compound, space group, case, theory, remark, result
fluorinated rutile TiO₂(110) with terminal and bridging F coverages of 5.2 and 5.2 nm⁻², -, "C atom (bonded to 3 H and O) of intact adsorbed MeOH, coverage 0.87 per nm²", r2SCAN ΔSCF on r2SCAN+rVV10 geometries, "its lab check passed, but had no case like this; one of several forms of this termination; the surface is metastable, as it has a lower form", binding energy E_b of the carbon 1s level with respect to the vacuum level of the surface without adsorbates (calibrated to one measured line) 292.93 eV
wurtzite gallium(III) nitride, -, "(Ca_{Ga}–Gaᵢ) defect complex, charge 0, atom: Ga with 3 N at 1.90 to 2.17 Å and 5 Ga at 2.21 to 2.68 Å, part of the defect", HSE06 ΔSCF on r2SCAN geometries, "such values missed their lab check, which had only other elements", "E_B(Ga 2p) − E_B(Ga 2p, perfect crystal) 0.00 eV"
one W adatom on 0.25 ML S/Pt(111), -, -, r2SCAN+rVV10, this method missed its lab check on metal adatoms; the program warned about an electronic state; the added element's arrangement is assumed, adsorption energy relative to the free atom (negative = bound) -6.611 eV
"aqueous-phase reaction SiF₃-Si(SiH₃)₂GeH₃ + OH⁻ (Si–Si cleavage, SiGe cluster model)", -, "3 further explicit waters, etchant at 1 mol/L, associative path", r2SCAN-D4/SMD//B3LYP-D4, "this method missed its lab check; no saddle was found, so a constrained structure stands in for it", G(TS1) − G(separated reactants) for Si–O bond formation with H transfer at 25 °C 36.2 kJ mol⁻¹
Ta₂C (tantalum hemicarbide), "P3̄m1, #164", "Be_{Ta} defect, rich limits set by the pure elements or spontaneous vacancies, ignoring other compounds", RPBE on r2SCAN geometries, not checked against measurements, heat of solution of bulk beryllium at the Ta-rich limit 3.22 eV; heat of solution of bulk beryllium at the C-rich limit 2.22 eV
wurtzite AlN with 16.7% Mg and 16.7% Ti on the cation sublattice, -, "(0001) film at 0% biaxial strain, one quasi-random Al32Mg8Ti8N48 cell, uniform polarization reversal through the layered hexagonal structure", r2SCAN+rVV10, -, cell volume per cation at the saddle point 19.36 Å³; c/a ratio at the transition state 1.383; calculated bandgap (at the transition state) 0.6 eV
4H-silicon carbide, -, "(Mg_{Si}–Sc_{Si}) defect complex, 4H polytype, charge -1, spin 1, on the hexagonal site of Si and the quasi-cubic site of Si, about C1 symmetry, nucleus: Si with 4 C at 1.81 to 1.89 Å, 1.81 Å from the atom with the most spin", DD-PBE0 on HSE06 geometries, the ground state is unsure; the isotropic part lacks core polarization, ²⁹Si a_iso 12.1 MHz; silicon-29 dipolar hyperfine coupling constant (A∥ − A_iso)/2 0.22 MHz
a-HfO₂ (6.7 OH/nm²), -, "C atom (bonded to 3 H and N) of intact adsorbed HNEtMe, coverage 0.84 per nm²", HSE06 ΔSCF on r2SCAN+rVV10 geometries, "its lab check passed, but had no case like this; one small patch, and a learned potential made the glass", binding energy E_b of the carbon 1s level with respect to the vacuum level of the surface without adsorbates (calibrated to one measured line) 290.50 eV
bare Co(0001), -, "C atom (bonded to H and 2 C, and to 2 Co of the surface; one of 2 alike) of intact adsorbed (benzene)(1,3-cyclohexadiene)ruthenium, coverage 1.19 per nm²", PBEsol ΔSCF on r2SCAN+rVV10 geometries, "its lab check passed, but had no case like this; partly dissociated, with a bond stretched by over 18%", "E_B(C 1s) (E_F = 0, calibrated to one experimental line) 284.26 eV"
"dehydrated amorphous SiO₂ with strained, exposed Si sites and 1.4 free OH/nm²", -, "Zr atom (bonded to 4 N, and to O of the surface) of intact adsorbed Zr(NMe2)4, coverage 0.69 per nm²", r2SCAN ΔSCF on r2SCAN+rVV10 geometries, "its lab check passed, but had no case like this; one small patch, and a learned potential made the glass; the surface is metastable, as it has a lower form; its calibration, in a metal, may not carry over; less sure for a transition metal in a compound", binding energy E_b of the zirconium 3d5/2 level with respect to the vacuum level of the surface without adsorbates (calibrated to one measured line) 187.18 eV
Cu₂O (copper(I) oxide), "Pn3̄m, #224", "(Na_{Cu}–V_{Cu}) defect complex, charge -1", r²SCAN, such values missed their lab check, "ΔE_B(O 1s) relative to the perfect crystal (initial state, mean of 2 atoms 2.2 Å from the defect centre) -1.37 eV; ΔE_B(O 1s) relative to the perfect crystal (initial state, mean of 2 atoms 2.3 Å from the defect centre) -1.37 eV"
zinc-blende ZnTe, -, "V_{Te} defect, in its lowest form at each charge", HSE, not checked against measurements, "ΔE_f (q = 0) at a hydrostatic volume change ΔV/V_0 = -1.5% -68 meV; ΔE_f (q = 0) at a hydrostatic volume change ΔV/V_0 = +1.5% 46 meV; E_f(ε) − E_f(0) for charge state q = 0, biaxial strain ε = -2% in the (001) plane, most favorable orientation -190 meV; E_f(ε) − E_f(0) for charge state q = 0, biaxial strain ε = +2% in the (001) plane, most favorable orientation 3 meV; change in defect formation energy at -1% strain under uniaxial stress along [110] for charge state 0, most favorable orientation -79 meV; change in defect formation energy at +1% strain under uniaxial stress along [110] for charge state 0, most favorable orientation -6 meV"